Calculated properties

Formula, Symmetry, Theory, Result
rhombohedral BaSrSbI, "R3m, #160", SevenNet-0 (machine-learned potential), E_form -1.42 eV atom⁻¹
triclinic BaSr2MgTe4, "P-1, #2", DFT (r2SCAN), "harmonic mean of the directional hole effective masses 0.388 m0; E − E(P2/m order, 46% unlike pairs) -20.11 meV per atom"
rhombohedral In2Al5Sb6As, "R3m, #160", hybrid DFT (HSE06), theoretical bandgap energy 0.57 eV
tetragonal HfSiTe, "P4/nmm, #129", DFT (r2SCAN), bulk modulus K 44 GPa